CaH4I2O10·4H2O (No. 15)
functional: HSE06 hybrid DFT
calculated direct band gap: 4.35 eV
calculated Eg^SOC: 4.35 eV
calculated spin-orbit-corrected direct band-gap energy: 4.35 eV

CsSeO2Cl (No. 11)
functional: r2SCAN meta-GGA
magnitude of e²qQ/h at the O site: 7.19 MHz
highest nuclear quadrupole resonance frequency of oxygen: 1.96 MHz

Na3Sn2ClF6 (No. 167)
functional: r2SCAN meta-GGA
energy separation ΔE to the next valence band: 0.00 eV

Ba2AuGe (P21/m)
functional: r2SCAN meta-GGA
wavelength of the dip in reflectivity: 390 nm
R at the reflectance dip: 28 %

M'-europium orthotantalate
functional: r2SCAN meta-GGA
mean Bader charge on europium atoms: 2.17 e
mean Bader charge on tantalum atoms: 2.97 e
mean Bader charge on oxygen atoms: -1.28 e

SrLaTeSe (No. 160)
functional: r2SCAN+rVV10
magnitude of e²qQ/h at the La site: 0.281 MHz
highest nuclear quadrupole resonance frequency of lanthanum: 0.060 MHz
zz component of the Te electric-field-gradient tensor in its principal axis system: 2.83 ×10²¹ V/m²
ηQ(Te): 0.00
zz component of the Se electric-field-gradient tensor in its principal axis system: -1.08 ×10²¹ V/m²
ηQ(Se): 0.00

forsterite (Mg2SiO4) (Pnma)
functional: r2SCAN meta-GGA
elastic modulus c44: 84.1 GPa
elastic modulus c55: 83.8 GPa
elastic modulus c66: 69.7 GPa

In3VCl6 (No. 14)
functional: r2SCAN+U+rVV10
net magnetic moment μ: 0.20 μ_B/atom

EuY2S3 (No. 164)
functional: r2SCAN meta-GGA
net magnetic moment μ: 1.17 μ_B/atom

terbium bismuthide (No. 225)
functional: r2SCAN+rVV10
real relative permittivity (n² − k²) at 633 nm: 9.2
absorptive part ε2 of the complex permittivity for 633 nm light: 13

Sc4In3 (No. 148)
functional: r2SCAN meta-GGA
N_3d(EF) of Sc in states/(eV·Sc atom): 1.16
N_5s(EF) of In in states/(eV·In atom): 0.016
N_5p(EF) of In in states/(eV·In atom): 0.24

BiAlSe2 (No. 15)
functional: r2SCAN+rVV10
real relative permittivity (n² − k²) at 633 nm: 11
absorptive part ε2 of the complex permittivity for 633 nm light: 8.9

hcp zinc
functional: r2SCAN meta-GGA
D(EF): 0.18 per eV per atom

La7Rh5 (C2/m)
functional: r2SCAN meta-GGA
average interband dielectric loss factor ε″ over the 800–2500 nm band: 31

CaMn2Bi2 (P21/m)
functional: r2SCAN meta-GGA
mean Bader charge on calcium atoms: 1.40 e
mean Bader charge on manganese atoms: 0.61 e
mean Bader charge on bismuth atoms: -1.31 e

Y4PtS2 (No. 63)
functional: r2SCAN meta-GGA
4d orbital population per Y atom (occupied states): 2.1
barycentre of the filled part of the Y 4d band referenced to the Fermi energy: -2.61 eV
5d orbital population per Pt atom (occupied states): 8.9
barycentre of the filled part of the Pt 5d band referenced to the Fermi energy: -3.37 eV
3p orbital population per S atom (occupied states): 4.6
barycentre of the filled part of the S 3p band referenced to the Fermi energy: -5.15 eV

Sr2MnRh4Sn3 (No. 115)
functional: r2SCAN meta-GGA
logarithmic derivative of the magnetic moment with respect to volume: 0.25
hydrostatic bulk modulus: 98.5 GPa

scheelite-type lithium scandium tetrafluoride
functional: r2SCAN meta-GGA
mean Bader basin volume V_Bader of Li: 2.9 Å^3
mean Bader basin volume V_Bader of Sc: 8.0 Å^3
mean Bader basin volume V_Bader of F: 12.8 Å^3

Ba3La2Ti2Nb2O15 (No. 164)
functional: r2SCAN meta-GGA
5p orbital population per Ba atom (occupied states): 5.9
occupied Ba 5p band center relative to the valence band maximum: -10.24 eV
5d orbital population per La atom (occupied states): 1.1
occupied La 5d band center relative to the valence band maximum: -2.61 eV
4f orbital population per La atom (occupied states): 0.2
occupied La 4f band center relative to the valence band maximum: -1.61 eV

Rb3InNp3S8 (R-3m)
functional: r2SCAN+rVV10
4p orbital population per Rb atom (occupied states): 6.0
barycentre of the filled part of the Rb 4p band referenced to the Fermi energy: -11.66 eV
5s orbital population per In atom (occupied states): 0.9
barycentre of the filled part of the In 5s band referenced to the Fermi energy: -6.75 eV
5p orbital population per In atom (occupied states): 1.5
6d orbital population per Np atom (occupied states): 2.0

Cs3NaBe2Cl8 (No. 164)
functional: r2SCAN + SOC
spin splitting ΔEVB: 0.00 meV
coefficient α of the SOC-induced valence-band spin splitting: 0.00 eV Å
conduction-band spin splitting Δc: 0.00 meV
spin-splitting strength α in the conduction band: 0.00 eV Å

GdMn2O5 (No. 55)
functional: r2SCAN+U
net magnetic moment μ: 0.00 μ_B/atom

EuAl3AmO7 (No. 35)
functional: r2SCAN meta-GGA
net magnetic moment μ: 1.08 μ_B/atom

Ti2IrPd (No. 123)
functional: r2SCAN meta-GGA
wavelength of the dip in reflectivity: 470 nm
R at the reflectance dip: 49 %